Computed values

r2SCAN meta-GGA run on VNbO4 (space group Cmmm), +3% biaxial strain in the (001) plane finished: net magnetic moment = 0.33 μB per atom
DFT (PBEsol) run on orthorhombic CoFe (space group Imma), +1.6% biaxial strain in the (001) plane, other dimensions held finished: net magnetic moment = 2.19 μB per atom [lab value: unstrained CoFe (Pm-3m): saturation moment per atom = 2.5 μB (0 K)]